{"compound": "SiOCH model surface of methylated a-SiO2 (2.8 Si-CH3/nm², 1.4 OH/nm²)", "system": "reaction O-H* + SiH(NMe2)3 → O-SiH(NMe2)2* + HNMe2 (SiH(NMe2)3 = tris(dimethylamino)silane), lateral cell area 1.45 nm², under 10 Pa of gas", "method": "transition-state theory on HSE06-D3(BJ)//r2SCAN+rVV10", "remark": "r2SCAN+rVV10 missed its lab check on sticking probabilities; a higher saddle may lie on the way; one patch of a glass that a learned potential made; the slab may have a lower form", "Arrhenius activation energy of the reaction from the adsorbed state (250 °C) [eV]": 0.59, "log10 of the rate constant of the reaction from the adsorbed state in s⁻¹ (250 °C)": 5.6, "log10 of the reverse rate constant in s⁻¹ (250 °C)": 10.4, "log10 of the reaction probability per collision (250 °C)": -5.0}